First-principles data

compound, symmetry, theory, modulus of rigidity (G) [GPa], E [GPa]
YTm3S6, #146, r2SCAN, 32, 84
AgCuReCl6, P21, r2SCAN+rVV10, 11, 28
anti-ThCr2Si2-type BiGd2O2, -, r2SCAN, 35, 91
W5Y2O2, #139, r2SCAN+rVV10, 130, 329
IrSr2LiO6, #87, r2SCAN, 37, 98
MnO2, #60, r2SCAN+U, 145, 359
NiFe3Si4, #146, PBEsol, 130, 329
HgBaKS2F, #59, r2SCAN+rVV10, 21, 55
ZnCl2, #164, r2SCAN+rVV10, 14, 36
Ag3Ga2As3O12, #230, r2SCAN, 50, 133
MnGeO4, P42/m, r2SCAN, 58, 155
HgAg3, #38, r2SCAN, 22, 62
YMn26Co27, Pm-3m, r2SCAN, 107, 271
Cu2AgLu3S6, #157, PBEsol, 30, 81
In13Cd2Pt8LiCs, #129, r2SCAN+rVV10, 27, 73
Sc21RbSe30, #12, r2SCAN, 16, 41